Computed values

Formula	Space group	System	Method	Wire grid's transmittance at 365 nm [%]
Mo2As3P	Cm	gap: HSE06, wavelength: 365, period: 100, width: 30, height: 200	Meep, on r2SCAN	44